First-principles data

Formula & System & Theory & Remark & Result \\
\hline
amorphous AlN & V on Al's site, mean over sites, Fermi level at the valence band's top, against bcc V and fcc Al & r²SCAN & the same calculation in HSE06 failed its lab check in oxides; a learned potential made the glass & ΔH_f of the defect, charge state +2 0.18 eV; ΔH_f of the defect, charge state +1 0.42 eV; ΔH_f of the defect, charge state 0 1.55 eV; ΔH_f of the defect, charge state -1 4.29 eV \\
amorphous SiO2 & V on Si's site, mean over sites, Fermi level at the valence band's top, against bcc V and Si & r²SCAN & the same calculation in HSE06 failed its lab check; a learned potential made the glass & ΔH_f of the defect, charge state +1 -0.33 eV; ΔH_f of the defect, charge state 0 1.82 eV; ΔH_f of the defect, charge state -1 6.08 eV; ΔH_f of the defect, charge state -2 13.16 eV \\
amorphous Y2O3 & Sc on Y's site, mean over sites, Fermi level at the valence band's top, against hcp Sc and hcp Y & r²SCAN & the same calculation in HSE06 failed its lab check; a learned potential made the glass & ΔH_f of the defect, charge state +1 0.03 eV; ΔH_f of the defect, charge state 0 0.15 eV; ΔH_f of the defect, charge state -1 4.09 eV \\